DFT results

Q: What does DFT-r2SCAN give for orthorhombic Tb3GaO6 in Cmc2_1, #36 (remark: 4f levels left out)?
A: The band gap pressure coefficient is 22.1 meV/GPa, the calculated band gap volume deformation potential is -3.39 eV, the calculated derivative of the smallest direct gap with respect to ln V is -3.89 eV and the K is 153 GPa.

Task: estimate the DFT-HSE06 result for SrAl4S7 in Pmn21.
Answer: calculated E_gap 4.4 eV